Computed values

At the HISS level, V5Au [Cmmm] shows a bulk modulus B of 214 GPa.
At the PET-OMat-S (machine-learned potential) level, AgSbS [Pnma] shows a bulk modulus B of 39 GPa.
At the PET-MAD-S 1.6 (machine-learned potential) level, Ta6MoW3 [Amm2] shows a bulk modulus B of 169 GPa.
According to PET-MAD-S 1.6 (machine-learned potential), ordered Rb0.5K0.5TlBrCl [P2/m] has a bulk modulus B of 17 GPa.
According to DFT (PBEsol), MgGa2SnN4 [I-42m] has a bulk modulus B of 156 GPa.
At the r2SCAN meta-GGA level, HgHfF6 [R-3] (remark: doubtful: it relaxed to a cell whose proportions differ from the given one's by over 8%) shows a bulk modulus B of 15 GPa.
According to DFT (PBEsol), NbFeIr6 [P-6m2] (remark: not the ground state) has a bulk modulus B of 327 GPa.
According to DFT-LDA, SrTaO3 [P4/mbm] has a bulk modulus B of 198 GPa.
According to MACE-MPA-0 (machine-learned potential), Sn6STe5 [P-3m1] has a bulk modulus B of 40 GPa.
At the HSE06 hybrid DFT level, FePt4 [I4/m] shows a bulk modulus B of 238 GPa.
According to HSE06 hybrid DFT, TiGeTe [P4/nmm] has a bulk modulus B of 102 GPa.
At the PET-MAD-S 1.6 (machine-learned potential) level, LaAgCuGa3 [P-6m2] shows a bulk modulus B of 69 GPa.
According to SevenNet-0 (machine-learned potential), LaYPt2 [Amm2] has a bulk modulus B of 93 GPa.
According to HSE06 hybrid DFT, Sr2RhAg [P4/mmm] has a bulk modulus B of 38 GPa.
According to r2SCAN meta-GGA, LaAgSn [F-43m] has a bulk modulus B of 66 GPa.
According to HSE06 hybrid DFT, HfMoNi6 [P-6m2] has a bulk modulus B of 222 GPa.
According to DFT (PBEsol), Na2ThSnS4 [P2/m] has a bulk modulus B of 42 GPa.
At the DFT (PBEsol) level, Ni3In [I4/mmm] shows a bulk modulus B of 179 GPa.
At the DFT (PBEsol) level, ordered Hf2In0.5Al0.5 [P-6m2] shows a bulk modulus B of 118 GPa.
According to DFT (PBEsol), Na2CaSnSTe3 [Cm] has a bulk modulus B of 14 GPa.
At the DFT (PBEsol) level, LaCoPoO6 [P312] shows a bulk modulus B of 140 GPa.
At the SevenNet-l3i5 (machine-learned potential) level, ordered Zr0.5Ti0.5Si [Amm2] shows a bulk modulus B of 133 GPa.
At the MACE-MPA-0 (machine-learned potential) level, RuCu2 [Cmcm] shows a bulk modulus B of 181 GPa.
At the DFT (PBEsol) level, Ti3Fe2Ga [P4/mmm] shows a bulk modulus B of 171 GPa.
According to DFT (PBEsol), Au4Al3 [I4/mmm] has a bulk modulus B of 136 GPa.
At the rVV10 level, LuScSe2BrCl [Pmm2] shows a bulk modulus B of 30 GPa.
According to DFT (PBEsol), BeZn2CdTe4 [P-42m] has a bulk modulus B of 50 GPa.
At the DFT (PBEsol) level, Sc8Zr2ZnIn [I4/mmm] shows a bulk modulus B of 68 GPa.
According to PBEsol+SOC, MgPtSi [F-43m] has a bulk modulus B of 122 GPa.
According to BEEF-vdW, Ga3BP4 [R3m] has a bulk modulus B of 87 GPa.
At the DFT (PBEsol) level, YAgSe2 [P3m1] shows a bulk modulus B of 63 GPa.
At the PET-OMat-S (machine-learned potential) level, CaLaAuNi [Amm2] shows a bulk modulus B of 48 GPa.